We ran optB88-vdW on tetragonal IrGa4Al (I4/mcm) (biaxial ε∥ = -3.6%, (001) plane) (remark: doubtful: the average over energy may be far from the value at the Fermi level itself, and can even change the other way) and found that its near-Fermi-level density of states (DOS, window half-width ≈ 0.4 eV) is 0.373 states/eV per atom. We ran rev-vdW-DF2 on monoclinic MoSn2S4Se2 (C2/m) and found that its mean atomic volume is 22.5 Å3/atom. When tetragonal YFeGe (P4/nmm) is calculated with MS0, the mean atomic volume is 18.2 Å3/atom. When monoclinic Ti3NbFe (C2/m) is calculated with DFT (PBEsol), the theoretical energy band gap is 0.00 eV. When cubic VTe2 (Pa-3) is calculated with v2-sregTM, the largest local magnetic moment (spin contribution) is 2.455 μ_B. We ran PET-OMat-S (machine-learned potential) on PdIn5 (P4/mmm) (-0.75% uniaxial strain along [110]) and found that its mean atomic volume is 26.8 Å3/atom. We ran hybrid DFT (HSE06) on Cu6TaVTe8 (P-4m2) (+3% biaxial strain in the (110) plane) and found that its perpendicular strain ε⊥ along the (110) normal is -1.458 %. We ran MACE-MPA-0 (machine-learned potential) on cubic ZrRuCoAl (F-43m) and found that its bulk modulus is 182 GPa. We ran PET-OMat-S (machine-learned potential) on tetragonal ZrScTi2Ni8Zn4 (I4/mmm) and found that its polycrystalline shear modulus in the Voigt-Reuss-Hill approximation is 37.92 GPa, its modulus of elasticity (Hill average) is 104.6 GPa, its elastic stiffness constant C11 is 162.3 GPa, its elastic stiffness constant C12 is 134.2 GPa, its elastic stiffness constant C13 is 135.1 GPa and its elastic stiffness constant C33 is 162.3 GPa. We ran evGW@r2SCAN on trigonal CsK2F3 (P-3m1) and found that its theoretical minimum direct band gap is 10.75 eV. When hexagonal ZrCuSi (P63/mmc) is calculated with SevenNet-0 (machine-learned potential), the lowest zone-centre optic mode frequency (negative when imaginary) is 51.44 1/cm. When trigonal MnCo3Ga2 (P-3m1) (6 GPa) is calculated with TPSS, the net magnetic moment μ is 0.75 μ_B/atom. When tetragonal Rh8Li3ZnGe4 (I4/mmm) is calculated with GAM, the formation energy from the elements is -0.57 eV per atom. We ran hybrid DFT (HSE06) on monoclinic Cd2Pt6Si (C2/m) (remark: doubtful: it includes the strain energy of another functional's geometry) and found that its formation energy from the elements is -0.48 eV per atom. When a free-standing 2D crystal of PuCl3 is calculated with PBEsol+U, the E_vac − E_VBM is 6.87 eV. When L12 Pd3Sn (Pm-3m) is calculated with DFT (r2SCAN), the polycrystalline P-wave velocity is 4.714 km/s, the vt (polycrystal) is 2.346 km/s and the Debye temperature ΘD from the average sound velocity is 310.5 K.